Calculated properties

amorphous SiO2 after drying (1.4 free OH/nm², with strained, exposed Si), band of the symmetric Hf-Cl stretch of Cl bonded to Hf (one mode per cell) at the reacting site after the step O-H* + HfCl4 → O-HfCl3* + HCl, supercell cross-section 1.5 nm² by r2SCAN+rVV10 (remark: one small patch, and a learned potential made the glass; the product may have lower forms) => mean length of the stretching bonds 2.321 Å, Cartesian force constant between the bond's two atoms (along the bond) 15.3 eV/Å²
otherwise H-covered Si(110), band of the Si-H stretch of SiH bonded to three Si (3 modes per cell) at the reacting site before the step SiHCl3(g) → SiCl3* + H* (at two bonded surface atoms (bare Si and bare Si)), 1.3 nm² cell by r2SCAN+rVV10 => mean length of the stretching bonds 1.496 Å, Cartesian force constant between the bond's two atoms (along the bond) 15.7 eV/Å²